When CuH (P63mc) is measured, the bulk modulus is 72.5 GPa (298 K, DAC XRD compression). wurtzite copper(I) hydride was studied in PBE+D3, where its B0 equals 126 GPa.
Experimentally, SrClF (P4/nmm) has a bulk modulus of 61 GPa. Within vdW-DF-cx, PbFCl-type strontium fluoride chloride is found to have a B0 of 54 GPa.
Within PBE+D3, Reuss's bound, as under hydrostatic pressure, rubidium tetrachlorocuprate(II) (Cmce, #64) is found to have a B0 of 16 GPa.
RTP (Pna2₁, #33) was studied in PBE+D3, where its B0 equals 83 GPa.